silver scandium oxide (AgScO₂) (R-3m), on the lattice of AgInO2 | HSEsol | calculated minimum direct energy gap 4.264 eV